Computed values

| Compound | Symmetry | Functional | Result |
|---|---|---|---|
| Pt2B | Pnnm | rev-vdW-DF2 | E_f -0.24 eV per atom |
| SrCd2O3 | Immm | evGW0 | theoretical band gap 1.57 eV |